Computed values

compound & system & method & remark & result \\
\hline
reaction Ru(cymene)(tmm)* → Ru(CH2C(CH)CH2)(cymene)* + H* on Ru(0001) precovered with 7.5 CO per nm² & 1.59 nm² cell, cymene: p-cymene, tmm: trimethylenemethane & harmonic transition-state theory on RPBE//rev-vdW-DF2 & a lower path may have been missed; may be too fast, as any rise to the separated fragments isn't counted; the reactant is unbound in this method, so this means little & log₁₀ of the forward rate constant k_f (s⁻¹) at 200 °C 8.3; log₁₀ of the forward rate constant k_f (s⁻¹) at 300 °C 9.1; log₁₀ of the forward rate constant k_f (s⁻¹) at 400 °C 9.7 \\
the reaction Rh(CH2CHCH2)3* → Rh(CH2CHCH2)2(CH2CHCH)* + H* on Rh(211) precovered with 7.9 NH per nm² & 1.78 nm² cell & harmonic transition-state theory on RPBE//rev-vdW-DF2 & an adsorbed state may be short-lived; the layer rearranges into a higher form than its reference, and a lower one may exist; the barrier may be too low, as DFT didn't follow the whole path; may be too fast, as any rise to the separated fragments isn't counted; the reactant is unbound in this method, so this means little & log₁₀ of the forward rate constant k_f (s⁻¹) at 200 °C 0.2; log₁₀ of the forward rate constant k_f (s⁻¹) at 300 °C 2.4; log₁₀ of the forward rate constant k_f (s⁻¹) at 400 °C 4.0 \\
reaction Ir(EtCp)(cod)* → Ir(cod)* + (EtCp)* on Ir(100) & cod: 1,5-cyclooctadiene & harmonic transition-state theory on rev-vdW-DF2 & this method missed its lab check on barriers; DFT didn't follow the whole path & log₁₀ of the forward rate constant k_f (s⁻¹) at 200 °C 11.4; log₁₀ of the forward rate constant k_f (s⁻¹) at 300 °C 11.6; log₁₀ of the forward rate constant k_f (s⁻¹) at 400 °C 11.8; common logarithm of the rate constant of the back reaction in s⁻¹ per site, at 300 °C and unit coverages -23.5; log10 of the reactive sticking probability at 300 °C 0.0 \\
H elimination from Mo((CH3)3CN)2(N(CH3)2)2* to Mo((CH3)3CN)2(CH3NCH2)(N(CH3)2)* + H* on the Mo(321) slab precovered by 5.4 CH3 species per nm² & 1.67 nm² cell & harmonic transition-state theory on r²SCAN+rVV10//rev-vdW-DF2 & the same calculation in rev-vdW-DF2 missed its lab check on clean surfaces' barriers; the layer rearranges into a higher form than its reference, and a lower one may exist; an adsorbed state may be short-lived; the barrier may be far too high, as the path may not begin at the reactant's lowest pose; the search may have missed a lower arrangement of the layer; may be too fast, as any rise to the separated fragments isn't counted & log₁₀ of the forward rate constant k_f (s⁻¹) at 200 °C 2.2; log₁₀ of the forward rate constant k_f (s⁻¹) at 300 °C 4.0; log₁₀ of the forward rate constant k_f (s⁻¹) at 400 °C 5.3 \\